Formula  Space group  Functional  Result  lab value
AgHg  P4/nmm  DFT-PBEsol  density 13.41 g/cm³; ΔE vs. competing phases 30 meV/atom; DOS at the Fermi level 0.26 per eV per atom  -
Cu2SiSe3  Cc  DFT-r2SCAN  density 5.26 g/cm³; ΔE vs. competing phases 17 meV/atom; cohesive energy per atom 3.70 eV/atom  density = 5.237 g/cm³ (β, monoclinic, X-ray density)
PdAuBi3  Pm  r2SCAN+rVV10  density 12.22 g/cm³; ΔE vs. competing phases 49 meV/atom; cohesive energy per atom 3.27 eV/atom; DOS at the Fermi level 0.45 per eV per atom  -
ordered Ti₂Sn₀.₂₅Ge₁.₇₅SbTe  Cmm2  DFT-r2SCAN  density 7.13 g/cm³; cohesive energy per atom 4.13 eV/atom; DOS at the Fermi level 0.288 per eV per atom  -